Relaxed structures from a DFT study of the reaction Zr-O + H2S → Zr-SH + H-O of one molecule with one Zr-O bond in amorphous ZrO2

They can include metastable forms, forms that only their symmetry keeps from distorting, and reference structures, such as a clean host or a free molecule. Many lattices were held, and may come from another functional. Learned potentials proposed many of the starting structures, and made any amorphous part.

A cell of the film with the gas or its products, at a minimum along the reaction's path (2 H, 72 O, 1 S and 36 Zr atoms), relaxed in r2SCAN+rVV10:
111
Lattice="10.8604 0.1515 -0.11 0.1508 10.7587 0.045 -0.1126 0.0447 11.4632" pbc="T T T"
O 4.854 6.278 0.024
O 1.973 2.874 0.156
O 10.165 8.787 0.181
Zr 8.161 9.215 0.224
O 10.011 3.064 0.346
O 0.154 0.576 0.401
Zr 10.312 5.067 0.437
Zr 6.898 5.776 0.508
Zr 3.584 7.677 0.745
H 3.823 4.209 0.802
O 6.225 3.761 1.084
O 6.69 10.344 1.09
O 7.731 7.573 1.286
Zr 4.679 10.684 1.338
Zr 0.98 1.907 1.615
O 1.729 9.075 1.583
O 8.578 4.898 1.79
O 10.611 6.732 1.83
O 9.065 10.264 1.838
O 2.798 0.876 2.116
S 3.513 4.055 2.11
O 0.421 4.04 2.321
Zr 10.616 8.888 2.32
O 2.858 6.813 2.443
O 4.41 8.817 2.434
H 4.306 5.076 2.525
O 6.179 6.058 2.642
O 5.438 1.203 2.748
Zr 7.41 0.327 2.885
O 10.452 1.784 3.029
O 7.821 2.378 2.982
Zr 6.336 3.762 3.12
Zr 8.502 6.529 3.088
Zr 1.303 5.76 3.222
Zr 9.531 3.547 3.402
O 9.233 8.329 3.634
Zr 2.514 8.951 3.585
O 6.693 9.423 3.804
Zr 3.718 1.682 3.894
O 0.799 10.12 3.871
O 0.977 7.632 3.999
Zr 5.481 7.671 4.079
O 1.979 2.639 4.195
O 7.816 4.722 4.168
O 10.199 5.579 4.215
O 5.023 3.211 4.506
O 3.706 10.443 4.55
O 8.785 10.833 4.668
O 7.418 7.111 4.767
Zr 10.517 0.803 4.946
O 3.58 7.835 4.98
O 1.935 5.268 5.145
O 9.73 2.801 5.259
O 5.24 5.978 5.328
Zr 8.087 8.993 5.372
O 3.678 1.74 6.03
Zr 2.124 3.247 6.119
Zr 7.13 5.415 6.079
Zr 10.816 6.262 6.105
O 5.848 8.779 6.123
O 7.143 3.371 6.191
O 9.762 7.99 6.248
Zr 3.457 6.326 6.42
Zr 4.578 10.424 6.404
O 6.043 0.886 6.539
O 0.8 1.687 6.574
Zr 5.379 2.901 6.814
O 10.753 10.346 6.794
O 3.723 4.297 6.889
O 9.128 5.159 6.854
O 1.588 6.914 7.18
Zr 9.846 3.234 7.318
O 0.716 4.298 7.282
O 7.988 9.723 7.281
O 7.571 7.011 7.43
O 3.034 10.352 7.689
O 8.817 1.565 7.933
O 6.136 4.866 7.88
O 4.529 7.161 8.022
Zr 9.793 8.996 8.141
Zr 1.021 0.389 8.194
Zr 6.318 8.279 8.288
Zr 7.182 0.597 8.399
O 2.803 2.055 8.577
O 5.444 10.13 8.574
O 10.022 6.97 8.692
O 5.623 2.024 8.776
Zr 8.224 5.656 8.999
O 0.896 8.782 9.013
O 0.312 2.277 9.095
O 2.802 5.472 9.135
O 9.026 3.831 9.16
Zr 1.207 6.726 9.266
Zr 4.871 5.556 9.42
Zr 3.826 0.483 9.481
O 10.319 10.711 9.502
O 7.876 9.375 9.629
Zr 2.099 3.56 9.807
O 6.533 6.976 9.845
O 1.971 0.144 10.089
Zr 9.639 1.878 10.24
O 4.199 3.776 10.279
O 6.692 4.585 10.266
O 7.604 1.416 10.405
O 0.605 5.074 10.429
Zr 5.974 2.748 10.781
O 8.698 6.044 10.939
O 1.915 7.592 10.976
Zr 0.886 9.566 11.026
O 4.572 1.303 11.218
O 4.074 9.469 11.256

A cell of the film with the gas or its products, at a minimum along the reaction's path (2 H, 72 O, 1 S and 36 Zr atoms), relaxed in r2SCAN+rVV10:
111
Lattice="10.8604 0.1515 -0.11 0.1508 10.7587 0.045 -0.1126 0.0447 11.4632" pbc="T T T"
O 4.892 6.314 -0.003
O 1.878 2.77 0.059
O 10.159 8.806 0.179
Zr 8.154 9.254 0.283
O 0.14 0.562 0.381
O 10.006 3.061 0.368
Zr 10.324 5.066 0.424
Zr 6.925 5.76 0.544
H 2.907 4.921 0.607
Zr 3.614 7.712 0.74
O 6.742 10.483 1.13
O 6.188 3.792 1.199
O 7.716 7.587 1.299
Zr 4.736 10.703 1.377
O 1.765 9.097 1.537
Zr 0.934 1.91 1.623
S 3.238 4.242 1.722
O 8.599 4.941 1.782
O 10.656 6.74 1.81
O 9.091 10.288 1.879
O 2.796 0.891 2.059
H 4.128 5.156 2.122
O 0.386 4.022 2.339
Zr 10.646 8.928 2.316
O 4.464 8.856 2.435
O 2.907 6.926 2.491
O 6.183 6.08 2.677
Zr 7.472 0.414 2.941
O 5.412 1.135 2.888
O 10.293 1.765 2.952
O 7.719 2.461 3.047
Zr 8.542 6.562 3.102
Zr 1.325 5.783 3.186
Zr 6.214 3.88 3.295
Zr 9.481 3.568 3.391
O 9.252 8.361 3.623
Zr 2.545 8.947 3.573
Zr 3.616 1.656 3.813
O 6.736 9.473 3.825
O 0.832 10.167 3.774
O 4.365 3.52 3.869
O 1.002 7.662 3.981
Zr 5.51 7.709 4.067
O 1.734 2.381 4.213
O 7.888 4.807 4.189
O 10.238 5.611 4.213
O 3.675 10.434 4.59
O 8.861 10.862 4.707
O 7.432 7.148 4.779
Zr 10.633 0.895 4.87
O 3.614 7.862 5.001
O 1.933 5.234 5.113
O 9.73 2.816 5.264
O 5.248 6.015 5.304
Zr 8.105 9.037 5.37
O 6.418 3.479 5.567
O 3.779 1.847 5.95
Zr 2.145 3.287 6.023
Zr 7.094 5.411 6.029
Zr 10.817 6.205 6.127
O 5.916 8.812 6.133
O 9.797 7.968 6.157
Zr 3.48 6.353 6.411
Zr 4.654 10.446 6.393
O 6.095 0.929 6.632
O 0.831 1.739 6.601
O 10.918 10.333 6.706
O 9.088 5.026 6.829
O 3.732 4.315 6.888
Zr 5.289 2.871 7.042
O 1.609 6.909 7.155
Zr 9.961 3.189 7.345
O 0.788 4.302 7.29
O 7.578 6.944 7.422
O 8.089 9.645 7.382
O 3.087 10.364 7.65
O 8.768 1.628 7.904
O 6.271 4.687 7.887
O 4.616 7.093 7.993
Zr 10.006 8.977 7.953
Zr 1.123 0.399 8.181
Zr 6.391 8.267 8.31
Zr 7.232 0.546 8.509
O 10.109 6.902 8.544
O 5.439 10.09 8.516
O 2.919 2.013 8.567
O 5.682 1.921 8.914
Zr 8.26 5.603 8.981
O 0.975 8.758 9.012
O 0.389 2.244 9.085
O 9.153 3.827 9.199
O 2.864 5.471 9.151
Zr 1.26 6.686 9.268
Zr 4.934 5.534 9.437
O 10.32 10.692 9.421
Zr 3.9 0.405 9.539
Zr 2.164 3.515 9.772
O 6.591 6.906 9.812
O 7.618 9.467 9.778
O 2.006 0.112 10.079
O 4.273 3.741 10.196
Zr 9.689 1.883 10.252
O 6.749 4.539 10.325
O 0.666 5.07 10.447
O 7.677 1.46 10.47
Zr 5.994 2.741 10.915
O 8.74 6.061 10.916
O 1.95 7.585 10.977
Zr 0.879 9.558 11.01
O 4.165 9.487 11.247
O 4.549 1.322 11.263

A cell of the film after the reaction (2 H, 72 O, 1 S and 36 Zr atoms), relaxed in r2SCAN+rVV10:
111
Lattice="10.8604 0.1515 -0.11 0.1508 10.7587 0.045 -0.1126 0.0447 11.4632" pbc="T T T"
O 4.882 6.301 -0.021
O 1.97 2.872 0.109
O 10.144 8.778 0.178
O 10 3.102 0.345
Zr 8.122 9.182 0.274
O 0.159 0.594 0.399
Zr 10.331 5.091 0.425
Zr 6.927 5.745 0.447
Zr 3.6 7.693 0.709
O 6.205 3.784 1.043
O 6.695 10.362 1.144
H 3.363 3.742 1.179
O 7.67 7.524 1.35
Zr 4.691 10.709 1.368
Zr 1.031 1.919 1.61
O 1.742 9.074 1.555
O 8.562 4.948 1.76
O 10.619 6.729 1.839
O 9.074 10.265 1.834
O 2.795 0.845 2.148
O 0.455 4.04 2.314
Zr 10.647 8.901 2.3
H 4.932 5.791 2.382
O 2.877 6.776 2.361
O 4.417 8.814 2.44
S 3.56 3.977 2.495
O 5.866 6.018 2.605
O 5.445 1.286 2.753
Zr 7.455 0.355 2.893
O 10.415 1.782 2.948
O 7.814 2.389 2.915
Zr 6.232 3.666 3.086
Zr 8.623 6.539 3.107
Zr 1.377 5.731 3.224
Zr 9.502 3.544 3.331
O 9.254 8.367 3.619
Zr 2.524 8.97 3.569
O 6.705 9.501 3.834
O 0.824 10.131 3.824
Zr 3.696 1.697 3.941
O 1.018 7.622 3.958
O 7.715 4.726 4.085
O 10.192 5.568 4.194
Zr 5.449 7.803 4.182
O 1.823 2.367 4.38
O 3.765 10.417 4.542
O 5.126 3.127 4.659
O 7.398 7.133 4.676
O 8.853 10.846 4.68
Zr 10.609 0.885 4.878
O 3.541 7.835 5.004
O 9.736 2.835 5.18
O 1.901 5.194 5.175
O 5.229 6.024 5.351
Zr 8.097 9.017 5.366
Zr 7.116 5.402 6.033
O 3.699 1.701 6.082
Zr 10.836 6.196 6.113
O 5.872 8.795 6.107
Zr 2.097 3.19 6.227
O 9.769 7.962 6.155
O 7.289 3.351 6.309
Zr 3.459 6.285 6.45
Zr 4.574 10.451 6.44
O 6.101 0.859 6.561
O 0.661 1.729 6.661
O 10.887 10.314 6.712
Zr 5.45 2.877 6.821
O 9.121 5.175 6.815
O 3.733 4.26 6.89
O 1.572 6.933 7.154
Zr 9.737 3.198 7.276
O 0.678 4.284 7.331
O 7.532 6.987 7.368
O 8.043 9.638 7.372
O 3.011 10.373 7.708
O 6.109 4.849 7.836
O 8.804 1.52 7.949
O 4.539 7.171 8.017
Zr 9.966 8.994 7.951
Zr 1.025 0.432 8.234
Zr 6.341 8.28 8.303
Zr 7.174 0.551 8.469
O 2.72 2.052 8.527
O 5.384 10.102 8.514
O 10.059 6.969 8.607
O 5.562 1.941 8.791
Zr 8.25 5.669 8.947
O 0.95 8.801 9.009
O 0.279 2.291 9.138
O 9.01 3.843 9.126
O 2.804 5.488 9.063
Zr 1.227 6.734 9.252
Zr 4.872 5.55 9.393
Zr 3.83 0.46 9.5
O 10.303 10.69 9.485
Zr 2.08 3.572 9.768
O 6.583 6.946 9.81
O 7.585 9.488 9.777
O 1.972 0.163 10.118
O 4.188 3.765 10.177
O 6.703 4.574 10.222
Zr 9.633 1.883 10.26
O 7.588 1.487 10.409
O 0.623 5.107 10.426
Zr 5.934 2.759 10.765
O 8.723 6.063 10.902
O 1.93 7.611 10.955
Zr 0.861 9.573 11.014
O 4.544 1.318 11.243
O 4.11 9.508 11.251

A cell of the film with the gas or its products, at a minimum along the reaction's path (2 H, 72 O, 1 S and 36 Zr atoms), relaxed in r2SCAN+rVV10:
111
Lattice="10.9329 -0.1221 0.1613 -0.1143 11.279 0.0718 0.1602 0.0705 10.8612" pbc="T T T"
O 1.612 11.13 0.137
O 5.073 10.134 0.172
Zr 10.177 4.623 0.34
O 6.064 7.708 0.326
O 4.428 2.75 0.388
O 3.602 6.718 0.627
O 10.128 1.358 0.719
S 7.931 2.945 0.703
O 2.78 8.969 0.687
H 6.864 3.793 0.924
Zr 9.486 7.815 0.868
O 1.617 2.424 1.025
O 0.885 5.578 1.064
O 8.556 5.837 1.082
Zr 8.823 10.958 1.078
O 5.814 5.19 1.163
O 0.442 8.33 1.17
O 7.153 0.456 1.517
Zr 4.54 8.38 1.643
O 4.665 0.752 1.866
O 8.38 9.124 1.923
H 8.131 2.82 2.022
O 3.377 4.498 2.013
Zr 1.429 9.953 1.963
Zr 3.379 2.288 2.185
O 10.248 3.748 2.344
Zr 0.25 1.939 2.549
O 10.382 11.042 2.626
O 5.969 9.277 2.817
O 2.043 0.57 2.859
Zr 1.488 5.049 2.927
O 9.451 7.103 3.079
Zr 6.039 -0.011 3.2
Zr 5.174 5.103 3.248
O 4.487 7.047 3.188
O 3.091 9.319 3.16
O 6.932 3.945 3.303
O 1.514 7.074 3.326
Zr 8.62 5.128 3.363
O 1.785 3.084 3.563
O 7.05 6.468 3.704
O 4.484 3.033 3.777
Zr 7.655 8.425 3.796
O 0.687 9.494 3.928
O 8.069 10.724 4.139
O 4.458 0.117 4.426
O 10.775 5.262 4.392
O 2.958 5.339 4.474
O 6.736 1.307 4.568
Zr 3.062 7.524 4.615
Zr 10.758 7.392 4.717
Zr 10.052 10.61 4.715
Zr 2.547 10.889 4.708
O 10.755 1.375 4.753
O 8.639 3.97 5.087
O 9.277 8.724 5.112
Zr 6.661 3.154 5.338
O 5.371 4.822 5.314
Zr 3.26 3.513 5.415
O 6.509 9.226 5.373
O 2.547 1.403 5.886
O 3.227 9.277 5.934
O 1.334 7.556 5.974
O 0.772 10.724 6.126
O 1.209 3.591 6.219
Zr 10.29 4.461 6.205
O 4.417 7.089 6.181
Zr 7.272 11.223 6.163
O 9.499 6.399 6.376
O 4.842 2.592 6.489
Zr 0.468 1.496 6.682
O 9.289 11.213 6.683
O 7.484 1.829 6.859
Zr 5.282 8.799 6.857
O 5.321 11.029 6.983
O 7.02 4.38 7.175
O 3.444 4.662 7.265
Zr 5.338 5.578 7.295
Zr 1.513 9.131 7.303
O 9.906 2.813 7.427
Zr 4.044 1.047 7.46
O 0.189 5.497 7.782
O 7.459 9.748 7.861
O 6.291 7.288 7.992
O 10.431 8.665 8.054
O 2.545 10.779 8.054
Zr 7.993 3.108 8.316
Zr 1.71 4.284 8.276
O 2.033 2.22 8.395
Zr 9.652 6.751 8.39
Zr 9.31 10.279 8.679
O 10.778 0.546 8.752
O 4.735 9.16 8.804
O 2.084 8.441 9.13
O 8.641 5.044 9.331
O 6.724 2.21 9.447
O 5.578 5.148 9.427
O 4.353 0.775 9.464
O 2.563 5.379 9.748
Zr 6.548 9.171 9.711
O 0.309 3.595 9.79
O 8.351 7.755 9.835
Zr 3.323 10.211 9.88
Zr 0.974 1.584 10.142
O 7.769 10.843 10.123
O 10.744 6.623 10.24
Zr 7.099 6.056 10.499
O 9.971 9.758 10.659
Zr 1.913 7.238 10.781
Zr 5.844 1.096 10.886
Zr 4.192 4.823 10.914

A cell of the film after the reaction (2 H, 72 O, 1 S and 36 Zr atoms), relaxed in r2SCAN+rVV10:
111
Lattice="10.9329 -0.1221 0.1613 -0.1143 11.279 0.0718 0.1602 0.0705 10.8612" pbc="T T T"
O 5.109 10.14 0.18
O 1.533 11.037 0.194
O 6.099 7.662 0.331
Zr 10.238 4.596 0.361
O 4.563 2.805 0.463
O 3.654 6.694 0.628
O 10.208 1.333 0.722
O 2.802 8.93 0.75
Zr 9.486 7.819 0.872
H 7.728 2.245 1.041
O 1.688 2.397 1.031
O 8.584 5.851 1.027
O 0.95 5.543 1.108
Zr 8.864 10.987 1.073
O 5.862 5.176 1.202
O 0.445 8.313 1.193
H 6.338 4.323 1.328
O 7.224 0.688 1.487
Zr 4.589 8.371 1.651
O 4.651 0.72 1.827
O 8.403 9.15 1.929
O 3.419 4.498 2.041
Zr 1.437 9.924 2.032
Zr 3.424 2.286 2.21
O 10.172 3.711 2.312
Zr 0.266 1.925 2.554
O 10.389 11.042 2.659
O 6.002 9.31 2.802
O 2.06 0.56 2.908
Zr 1.535 5.054 2.985
Zr 6.079 0.031 3.13
O 9.443 7.074 3.088
O 6.899 3.929 3.212
O 4.49 7.075 3.209
O 3.106 9.314 3.218
Zr 8.594 5.077 3.308
Zr 5.139 5.148 3.364
O 1.528 7.07 3.371
O 1.8 3.076 3.574
O 7.034 6.459 3.676
O 4.5 3.019 3.831
Zr 7.67 8.413 3.802
O 0.676 9.465 3.964
O 8.067 10.691 4.144
O 4.54 0.103 4.397
O 10.798 5.214 4.42
O 6.769 1.295 4.53
O 3.025 5.331 4.49
Zr 10.746 7.356 4.746
Zr 3.059 7.562 4.654
Zr 10.075 10.599 4.736
O 10.755 1.378 4.763
Zr 2.63 10.931 4.757
O 8.591 3.995 5.062
O 9.277 8.71 5.118
Zr 6.661 3.12 5.308
O 5.434 4.847 5.342
O 6.517 9.16 5.406
Zr 3.255 3.457 5.457
O 2.616 1.407 5.935
O 1.345 7.59 6.002
O 3.261 9.287 5.965
O 0.804 10.756 6.139
Zr 7.267 11.179 6.133
O 1.177 3.565 6.234
Zr 10.227 4.432 6.238
O 4.422 7.084 6.223
O 9.517 6.404 6.369
O 4.87 2.595 6.482
Zr 0.482 1.503 6.699
O 9.282 11.179 6.686
O 7.528 1.789 6.781
Zr 5.288 8.79 6.9
O 5.308 11.034 7.011
O 6.991 4.306 7.2
O 3.453 4.635 7.272
Zr 5.34 5.555 7.323
Zr 1.543 9.176 7.328
O 9.833 2.806 7.459
Zr 4.172 1.118 7.644
O 0.22 5.5 7.76
O 7.447 9.739 7.88
O 6.284 7.25 8.078
O 10.46 8.72 8.054
O 2.616 10.789 8.082
Zr 7.848 2.98 8.341
Zr 1.705 4.278 8.276
O 2.059 2.223 8.385
Zr 9.722 6.777 8.379
Zr 9.313 10.296 8.682
O 10.812 0.545 8.753
O 4.75 9.164 8.848
O 6.234 1.9 8.998
O 8.623 5.169 9.127
O 2.075 8.444 9.168
O 5.566 5.097 9.453
O 4.068 0.816 9.71
O 2.569 5.39 9.742
Zr 6.57 9.161 9.738
O 0.395 3.589 9.815
O 8.393 7.778 9.827
Zr 3.3 10.177 9.938
O 7.771 10.887 10.138
Zr 1.06 1.544 10.152
O 10.792 6.607 10.26
Zr 7.178 6.033 10.373
O 9.97 9.772 10.662
Zr 5.822 1.109 10.807
Zr 1.918 7.233 10.816
S 8.107 3.271 10.947
Zr 4.147 4.825 10.909

A cell of the film with the gas or its products, at a minimum along the reaction's path (2 H, 72 O, 1 S and 36 Zr atoms), relaxed in r2SCAN+rVV10:
111
Lattice="10.8604 0.1515 -0.11 0.1508 10.7587 0.045 -0.1126 0.0447 11.4632" pbc="T T T"
O 1.829 2.766 0.104
O 10.135 8.793 0.193
Zr 8.128 9.241 0.295
O 0.109 0.541 0.406
O 9.969 3.041 0.392
Zr 10.307 5.041 0.44
Zr 6.912 5.752 0.55
Zr 3.58 7.673 0.751
O 6.707 10.466 1.138
O 6.098 3.784 1.209
H 3.581 3.357 1.277
O 7.698 7.573 1.307
S 3.085 4.589 1.431
Zr 4.703 10.675 1.395
O 1.741 9.078 1.56
Zr 0.879 1.888 1.668
O 8.562 4.919 1.795
O 10.62 6.716 1.827
O 9.055 10.268 1.893
O 2.774 0.921 2.061
H 4.139 5.091 2.074
Zr 10.613 8.912 2.328
O 0.342 3.989 2.384
O 2.868 6.885 2.517
O 4.42 8.825 2.451
O 6.151 6.071 2.683
O 5.371 1.073 2.925
Zr 7.435 0.394 2.959
O 10.226 1.737 2.972
O 7.659 2.447 3.049
Zr 8.509 6.545 3.117
Zr 1.272 5.762 3.216
Zr 6.162 3.877 3.302
Zr 9.427 3.547 3.412
O 9.22 8.342 3.634
Zr 2.508 8.922 3.599
Zr 3.579 1.636 3.837
O 4.309 3.49 3.808
O 6.705 9.444 3.832
O 0.8 10.157 3.781
O 0.96 7.646 3.998
Zr 5.475 7.687 4.079
O 1.68 2.339 4.236
O 7.847 4.786 4.205
O 10.192 5.599 4.239
O 3.629 10.407 4.617
O 8.825 10.842 4.724
O 7.398 7.126 4.79
Zr 10.601 0.881 4.888
O 3.579 7.837 5.019
O 1.891 5.214 5.132
O 9.689 2.795 5.284
O 5.212 5.991 5.31
Zr 8.074 9.014 5.382
O 6.351 3.462 5.572
O 3.741 1.838 5.967
Zr 2.102 3.272 6.04
Zr 7.056 5.388 6.041
O 5.884 8.797 6.144
Zr 10.778 6.191 6.154
O 9.771 7.962 6.167
Zr 3.451 6.335 6.434
Zr 4.625 10.429 6.411
O 0.793 1.728 6.626
O 6.059 0.915 6.652
O 10.897 10.32 6.721
O 9.051 5.002 6.848
O 3.695 4.298 6.895
Zr 5.247 2.857 7.067
O 1.58 6.894 7.17
O 0.75 4.29 7.304
Zr 9.93 3.169 7.368
O 7.552 6.926 7.414
O 8.059 9.627 7.393
O 3.062 10.361 7.675
O 8.742 1.601 7.916
O 6.24 4.665 7.902
O 4.599 7.078 8.006
Zr 9.982 8.968 7.964
Zr 1.098 0.393 8.203
Zr 6.375 8.25 8.315
Zr 7.205 0.526 8.523
O 10.082 6.887 8.541
O 5.41 10.068 8.537
O 2.893 2.013 8.601
O 5.652 1.894 8.938
Zr 8.248 5.59 8.987
O 0.948 8.743 9.028
O 0.364 2.235 9.11
O 9.115 3.799 9.215
O 2.845 5.464 9.163
Zr 1.235 6.67 9.283
O 10.299 10.68 9.438
Zr 4.919 5.526 9.457
Zr 3.874 0.394 9.559
Zr 2.144 3.521 9.823
O 6.612 6.883 9.798
O 7.598 9.453 9.788
O 1.977 0.107 10.1
O 4.263 3.73 10.204
Zr 9.669 1.863 10.272
O 6.734 4.521 10.345
O 0.615 5.047 10.429
O 7.655 1.436 10.484
Zr 5.985 2.721 10.92
O 8.732 6.035 10.931
O 1.913 7.571 10.995
Zr 0.859 9.544 11.027
O 4.516 1.319 11.293
O 4.119 9.467 11.268
O 4.819 6.411 11.435

A cell of the film after the reaction (2 H, 72 O, 1 S and 36 Zr atoms), relaxed in r2SCAN+rVV10:
111
Lattice="10.8604 0.1515 -0.11 0.1508 10.7587 0.045 -0.1126 0.0447 11.4632" pbc="T T T"
O 4.994 6.336 0.005
O 1.952 2.632 0.146
O 10.201 8.738 0.184
Zr 8.192 9.208 0.248
O 10.071 3.001 0.371
O 0.162 0.457 0.467
Zr 10.425 5.008 0.461
Zr 6.993 5.716 0.507
Zr 3.614 7.571 0.835
S 2.387 5.253 0.926
O 6.188 3.761 1.129
O 6.697 10.35 1.101
O 7.781 7.548 1.259
Zr 4.696 10.63 1.35
O 1.797 8.886 1.628
Zr 0.908 1.843 1.683
H 3.112 4.366 1.651
O 8.635 4.853 1.792
O 10.556 6.69 1.894
O 9.062 10.209 1.87
O 2.745 0.77 2.151
Zr 10.64 8.835 2.314
O 0.34 3.934 2.436
O 4.326 8.831 2.483
O 6.31 6.006 2.636
O 5.4 1.149 2.833
Zr 7.405 0.329 2.909
O 10.284 1.689 3.032
O 7.72 2.386 2.992
H 3.961 5.584 2.995
O 3.661 6.522 2.973
Zr 8.521 6.5 3.093
Zr 6.236 3.841 3.177
O 4.253 3.695 3.341
Zr 1.252 5.719 3.287
Zr 9.458 3.492 3.421
O 9.267 8.294 3.664
Zr 2.527 9.159 3.662
Zr 3.628 1.805 3.759
O 1.154 7.62 3.849
O 6.654 9.402 3.797
O 0.752 10.132 3.856
Zr 5.393 7.617 4.041
O 1.784 2.551 4.161
O 7.887 4.726 4.212
O 10.242 5.585 4.285
O 3.672 10.58 4.598
O 8.736 10.803 4.707
O 7.36 7.077 4.751
Zr 10.461 0.805 4.965
O 3.555 8.058 5.149
O 1.924 5.263 5.172
O 9.631 2.735 5.314
O 5.148 6.031 5.334
O 6.175 3.485 5.449
Zr 8.042 8.946 5.361
O 3.741 1.983 5.855
Zr 7.017 5.359 5.994
Zr 2.086 3.295 6.052
Zr 10.711 6.2 6.23
O 9.749 7.975 6.228
O 5.89 8.763 6.152
Zr 4.641 10.372 6.346
Zr 3.412 6.408 6.446
O 5.985 0.921 6.638
O 0.807 1.686 6.579
O 10.775 10.318 6.791
O 3.659 4.358 6.936
O 9.004 4.966 6.859
Zr 5.185 2.897 7.059
O 1.545 6.875 7.214
O 0.695 4.28 7.282
O 7.984 9.666 7.292
Zr 9.928 3.145 7.374
O 7.537 6.9 7.378
O 3.091 10.396 7.626
O 8.767 1.523 7.87
O 6.218 4.648 7.851
O 4.59 7.083 8.035
Zr 9.813 8.961 8.12
Zr 1.061 0.346 8.173
Zr 6.381 8.221 8.288
Zr 7.198 0.525 8.465
O 2.93 2.075 8.558
O 10.026 6.877 8.55
O 5.465 10.046 8.619
O 5.669 1.916 8.902
Zr 8.253 5.545 8.972
O 0.877 8.724 9.013
O 0.372 2.194 9.101
O 9.049 3.702 9.186
O 2.841 5.473 9.23
Zr 1.216 6.656 9.291
Zr 3.878 0.451 9.472
Zr 4.915 5.526 9.471
O 10.347 10.685 9.493
O 7.921 9.321 9.638
O 6.645 6.872 9.796
Zr 2.151 3.519 9.896
O 2.015 0.078 10.049
O 4.271 3.727 10.236
O 0.49 4.942 10.236
Zr 9.677 1.825 10.27
O 6.734 4.503 10.28
O 7.659 1.351 10.463
Zr 5.985 2.701 10.883
O 8.789 5.933 10.924
O 1.971 7.617 10.938
Zr 0.93 9.515 11.019
O 4.542 1.26 11.249
O 4.104 9.363 11.325

A cell of the film with the gas or its products, at a minimum along the reaction's path (2 H, 72 O, 1 S and 36 Zr atoms), relaxed in r2SCAN+rVV10:
111
Lattice="10.8604 0.1515 -0.11 0.1508 10.7587 0.045 -0.1126 0.0447 11.4632" pbc="T T T"
O 4.274 9.195 0.005
O 10.153 8.86 0.211
O 2.01 2.924 0.309
Zr 8.133 9.313 0.291
O 0.186 0.59 0.42
O 10.043 3.092 0.39
Zr 10.302 5.118 0.455
Zr 6.879 5.805 0.501
Zr 3.505 7.461 0.833
O 6.072 3.865 1.214
O 7.727 7.627 1.25
O 6.685 10.469 1.162
Zr 4.661 10.575 1.366
O 1.745 8.988 1.632
Zr 0.907 1.957 1.688
O 8.559 4.952 1.776
O 10.548 6.749 1.861
O 9.044 10.321 1.906
O 2.726 0.81 2.094
O 2.854 6.282 2.31
Zr 10.602 8.938 2.336
O 0.382 4.035 2.399
O 4.303 8.686 2.53
O 6.194 6.194 2.594
O 5.322 1.007 2.943
Zr 7.401 0.477 2.96
O 10.195 1.804 2.972
O 7.554 2.542 3.039
Zr 8.499 6.59 3.098
Zr 6.018 4.101 3.284
Zr 1.234 5.735 3.271
Zr 9.341 3.58 3.413
O 4.148 3.556 3.553
O 9.225 8.378 3.658
Zr 2.477 9.044 3.654
Zr 3.576 1.678 3.774
O 0.738 10.185 3.805
O 6.682 9.498 3.861
O 1.031 7.652 3.963
Zr 5.462 7.735 4.048
O 7.813 4.882 4.197
O 1.636 2.236 4.339
O 10.154 5.63 4.285
O 8.652 0.146 4.662
O 3.604 10.43 4.655
O 7.378 7.193 4.807
Zr 10.582 0.955 4.889
O 3.569 7.797 4.948
O 5.204 5.868 5.015
O 1.907 5.089 5.141
O 9.625 2.83 5.296
O 6.309 3.53 5.441
Zr 8.094 9.076 5.361
O 3.836 1.865 5.891
Zr 7.011 5.468 6.029
Zr 2.119 3.184 6.154
Zr 10.744 6.193 6.201
O 9.778 7.994 6.181
O 5.815 8.801 6.184
Zr 3.449 6.211 6.251
Zr 4.668 10.506 6.38
O 6.139 0.957 6.614
O 0.707 1.734 6.688
O 10.828 10.336 6.771
O 3.767 4.247 6.879
O 9.012 5.014 6.85
Zr 5.36 2.873 6.983
O 1.63 6.831 7.113
O 0.73 4.284 7.328
Zr 9.915 3.199 7.385
O 7.606 6.99 7.448
O 8.03 9.675 7.365
O 4.898 6.61 7.648
O 3.05 10.55 7.6
O 6.425 4.543 7.88
O 8.775 1.618 7.986
Zr 9.907 8.95 8.001
Zr 1.02 0.391 8.239
Zr 6.332 8.27 8.27
O 2.83 2.19 8.46
O 10.148 6.862 8.499
O 5.466 10.235 8.539
Zr 7.216 0.543 8.56
S 3.592 8.257 8.817
O 5.694 1.985 8.928
Zr 8.23 5.575 8.973
O 0.9 8.79 9.033
O 0.394 2.245 9.201
O 9.15 3.822 9.242
O 2.867 5.397 9.197
Zr 1.305 6.701 9.247
Zr 3.894 0.721 9.376
Zr 4.948 5.377 9.382
O 10.308 10.711 9.508
H 3.206 9.204 9.687
O 7.647 9.396 9.743
O 6.51 6.849 9.768
H 4.328 7.714 9.817
Zr 2.098 3.571 9.948
O 2.084 0.121 10.093
Zr 9.655 1.891 10.304
O 4.247 3.636 10.252
O 6.738 4.48 10.342
O 7.644 1.406 10.546
O 0.646 5.086 10.458
O 8.717 6.068 10.896
Zr 5.956 2.718 11.024
O 1.819 7.562 11.048
Zr 0.883 9.573 11.061
O 4.544 1.21 11.258
O 4.732 6.252 11.404
